RPBE predicts that the (100) surface of PbYb₃O (No. 221) (remark: on the YbPb side of (100), C next to Pb and Yb, O to Yb) has a DFT-RPBE energy of side-by-side CO dissociation products of -1.27 eV.
RPBE gives the (131) surface of Ga₃ZnTi₂ (No. 65) (remark: on (131), next to Ga and Ti) a DFT-RPBE energy of side-by-side CO dissociation products of -1.85 eV.